Calculated properties

Q: What does DFT-LDA give for C10H10Cl4N2Zn [P21/c, No. 14] (remark: doubtful: it includes the strain energy of another functional's geometry)?
A: The ΔEf is -0.35 eV per atom.

Task: estimate the DFT (PBEsol) result for Au4SnGeSb2 [Imma, No. 74] (Imma ordering, 46% unlike pairs).
Answer: ΔEf -0.04 eV per atom

Q: What does DFT (PBEsol) give for Ti2Mn2Co2AlGe [P-4m2, No. 115]?
A: The ΔEf is -0.48 eV per atom.

Task: estimate the rSCAN result for Ba4Bi2Se [I4/mmm, No. 139] (remark: doubtful: it includes the strain energy of another functional's geometry).
Answer: ΔEf -1.32 eV per atom